Computed values

crystal	system	theory	remark	result
Ru(0001) with one fcc-bound H atom per top-layer Ru atom	F atom (in CHF3, which has no bond to the surface; bonded to C; one of 3 alike) of reacted CF3 (turned into CHF3 (with H from the slab, with no bond to the surface)), adsorbed at an areal density of 0.99/nm²	RPBE ΔSCF on r2SCAN+rVV10 geometries	its lab check passed, but had no case like this; other products may be lower	core-level F 1s binding energy (from the Fermi level, calibrated to one measured line) 687.59 eV
α-cristobalite SiO<sub>2</sub>(101) surface with 4.9 single silanol groups per nm²	F atom (in F2Si; bonded to Si; one of 2 alike) of reacted SiF2 (turned into F2HOSi (with OH from the slab, on Si)), adsorbed at an areal density of 0.61/nm²	PBEsol ΔSCF on r2SCAN+rVV10 geometries	its lab check passed, but had no case like this; other products may be lower	core-level F 1s binding energy (from the vacuum level of the adsorbate-free surface, calibrated to one measured line) 692.34 eV
clean (110)-oriented RuAl surface	F atom (in F5Mo; bonded to Mo, and to Al of the surface; F-Mo 2.20 Å, F-surface Al 1.83 Å; one of 2 alike) of reacted MoF6 (split into F5Mo (on Al and Ru) and F (on Al and Ru)), adsorbed at an areal density of 1.00/nm²	RPBE ΔSCF on r2SCAN+rVV10 geometries	its lab check passed, but had no case like this; other products may be lower	core-level F 1s binding energy (from the Fermi level, calibrated to one measured line) 684.40 eV
Mo(110), with half a layer of O in threefold hollows (2×1)	F atom (in C2F3O2; bonded to C; one of 3 alike) of reacted CF3COOH (split into C2F3O2 (on Mo) and H (on Mo)), coverage 0.89 per nm²	PBEsol ΔSCF on r2SCAN+rVV10 geometries	its lab check passed, but had no case like this; other products may be lower	core-level F 1s binding energy (from the Fermi level, calibrated to one measured line) 687.99 eV
orthorhombic Hf<sub>0.5</sub>Zr<sub>0.5</sub>O<sub>2</sub> film between (001)-oriented tungsten electrodes, with 6.0 extra oxygen atoms per square nanometer	added F atom (bonded to 2 Hf at 2.23 to 2.45 Å and 1 W at 2.31 Å; 1.9 Å into the orthorhombic Hf0.5Zr0.5O2 from the electrode's outer plane that the polarization points away from) at F on O's site (1.9 Å into the orthorhombic Hf0.5Zr0.5O2 from the electrode's outer plane that the polarization points away from) in a stack	PBEsol ΔSCF on r2SCAN geometries	atoms' shifts narrowly missed their lab check; one small model of the interface; the stack has a lower, rebuilt form; the oxide's binding energies are probably too high	core-level F 1s binding energy (from the Fermi level, calibrated to one measured line) 685.02 eV
hydroxylated monoclinic HfO<sub>2</sub>(-111) surface (2.3 terminal OH/nm², 2.3 bridging OH/nm²)	F atom (bonded to Mo, and to Hf of the surface; one of 3 alike) of intact adsorbed MoF6, adsorbed at an areal density of 0.76/nm²	r2SCAN ΔSCF on r2SCAN+rVV10 geometries	its lab check passed, but had no case like this; partly dissociated, with a bond stretched by over 18%	core-level F 1s binding energy (from the vacuum level of the adsorbate-free surface, calibrated to one measured line) 690.00 eV
AlN(0001) surface with three F atoms per four surface Al atoms	surface F atom (bonded to Al; 0.1 Å below the adsorbate-free surface's top heavy atom; one of 2 alike) beside reacted HCl (split into Cl (on Al) and H (on F)), adsorbed at an areal density of 1.00/nm²	r2SCAN ΔSCF on r2SCAN+rVV10 geometries	its lab check passed, but had no case like this; the slab has an unscreened polarization field; the slab's own field lowers the top's lines by roughly 0.55 eV against the substrate's; other products may be lower	core-level F 1s binding energy (from the vacuum level of the adsorbate-free surface, calibrated to one measured line) 690.48 eV
(0001) face of beta-Si<sub>3</sub>N<sub>4</sub> bearing 6.0 NH<sub>2</sub> and 6.0 NH species per square nanometre	F atom (bonded to C; 1.7 Å above the adsorbate-free surface's top heavy atom; one of 3 alike) of intact adsorbed hexafluoroacetylacetone (enol), adsorbed at an areal density of 0.67/nm²	HSE06 ΔSCF on r2SCAN+rVV10 geometries	its lab check passed, but had no case like this; at best metastable, as a reacted form is lower	core-level F 1s binding energy (from the vacuum level of the adsorbate-free surface, calibrated to one measured line) 691.81 eV
clean (100)-oriented MgO surface	F atom (bonded to 4 Mg of the surface) of reacted F2 (split into 2 × F (on Mg)), adsorbed at an areal density of 0.71/nm²	PBEsol ΔSCF on r2SCAN+rVV10 geometries	its lab check passed, but had no case like this; other products may be lower	core-level F 1s binding energy (from the vacuum level of the adsorbate-free surface, calibrated to one measured line) 689.80 eV
F-terminated α-Al<sub>2</sub>O<sub>3</sub>(0001) with a bridging F coverage of 15.3 nm⁻²	surface F atom (bonded to N of the adsorbate; 1.5 Å above the adsorbate-free surface's top heavy atom) beside reacted NH (turned into FHN (with F from the slab, on Al)), adsorbed at an areal density of 0.73/nm²	HSE06 ΔSCF on r2SCAN+rVV10 geometries	its lab check passed, but had no case like this; other products may be lower	core-level F 1s binding energy (from the vacuum level of the adsorbate-free surface, calibrated to one measured line) 692.61 eV
a-SiO<sub>2</sub>-coated a-InGaZnO<sub>4</sub> (model structure 2)	added F atom (bonded to 1 Ga at 1.86 Å and 1 Zn at 2.06 Å with an angle of 126°; 3.9 Å into the amorphous InGaZnO4 from the interface) at an O vacancy with added 2 F (charge 0; 2.9 Å into the amorphous InGaZnO4 from the interface) in a stack	HSE06 ΔSCF	atoms' shifts narrowly missed their lab check; one small model of the interface; includes a wider rearrangement of the stack	core-level F 1s binding energy (from the valence band maximum of amorphous InGaZnO4, calibrated to one measured line) 682.60 eV
bare C54-TiSi2(001)	F atom (bonded to W, and to Ti of the surface; F-W 2.12 Å, F-surface Ti 2.05 Å; one of 2 alike) of intact adsorbed WF6, coverage 0.64 per nm²	PBEsol ΔSCF on r2SCAN+rVV10 geometries	its lab check passed, but had no case like this; the thin slab distorts; the surface is metastable, as it has a lower form; at best metastable, as a reacted form is lower	core-level F 1s binding energy (from the Fermi level, calibrated to one measured line) 684.15 eV